Sc$_5$GeTe$_4$ (I4/m, No. 87) by r²SCAN -> N_3d(E$_F$) of Sc in states/(eV·Sc atom) 1.13, N_4s(E$_F$) of Ge in states/(eV·Ge atom) 0.003, N_4p(E$_F$) of Ge in states/(eV·Ge atom) 0.056, N_5s(E$_F$) of Te in states/(eV·Te atom) 0.005, N_5p(E$_F$) of Te in states/(eV·Te atom) 0.062
C$_{13}$H$_{12}$O$_4$ (P2$_1$, No. 4) by HSE -> calculated minimum direct band gap 4.03 eV, calculated E$_g$ (with SOC) 3.78 eV
VCrMg$_{14}$O$_{16}$ (Pmmm, No. 47) by r2SCAN+U -> splitting between the top valence band and the next same-spin band 0.65 eV
Rb$_2$B$_2$P$_2$O$_9$ (P$\bar{1}$, No. 2) by r²SCAN -> n(Rb 4p) per atom summed over filled states 6.0, centre of gravity of the occupied Rb 4p states with respect to the top of the valence band -8.35 eV, n(B 2p) per atom summed over filled states 1.1, centre of gravity of the occupied B 2p states with respect to the top of the valence band -6.65 eV, n(P 3p) per atom summed over filled states 1.1, centre of gravity of the occupied P 3p states with respect to the top of the valence band -5.59 eV
Mn$_{12}$Hf (C2, No. 5) by r²SCAN -> n(Hf 5d) per atom summed over filled states 3.3, DOS-weighted average of E − E$_F$ over occupied Hf 5d states -2.03 eV, n(Mn 3d) per atom summed over filled states 5.6, DOS-weighted average of E − E$_F$ over occupied Mn 3d states -3.31 eV
Pt$_3$IrY$_2$Si$_4$ (P$\bar{4}$m2, No. 115) by r²SCAN -> reflectivity for light of wavelength 450 nm 44 %, reflectivity for light of wavelength 550 nm 42 %, reflectivity for light of wavelength 633 nm 47 %, reflectivity for light of wavelength 650 nm 48 %
PaCoBiO$_5$ (C2/c, No. 15) by r2SCAN+U -> n(Bi 6s) per atom summed over filled states 1.8, centre of gravity of the occupied Bi 6s states with respect to the top of the valence band -8.84 eV, n(Bi 6p) per atom summed over filled states 1.2, centre of gravity of the occupied Bi 6p states with respect to the top of the valence band -3.95 eV, n(Co 3d) per atom summed over filled states 7.2, centre of gravity of the occupied Co 3d states with respect to the top of the valence band -2.55 eV
MnPa2SeS4 (C2/m) by r²SCAN -> total magnetic moment per atom 0.00 μB/atom
Zn$_6$MgY$_5$ (Immm, No. 71) by r²SCAN -> imaginary part of the interband dielectric function at 0.5 eV 80, imaginary part of the interband dielectric function at 0.75 eV 38, imaginary part of the interband dielectric function at 1 eV 21, imaginary part of the interband dielectric function at 1.25 eV 17, imaginary part of the interband dielectric function at 1.5 eV 16, imaginary part of the interband dielectric function at 2 eV 18
orthorhombic FeGaF5 (Immm, #71) by r2SCAN+U -> average iron spin moment with its induced spin polarisation included 4 μ_B
Ti$_2$MgO$_4$ (Imma, No. 74) by r2SCAN+U -> total magnetic moment per atom 0.00 μB/atom
BiNbTi$_6$ (Amm2, No. 38) by r²SCAN -> avg. Bader charge (Ti) 0.44 e, avg. Bader charge (Nb) -1.15 e, avg. Bader charge (Bi) -1.51 e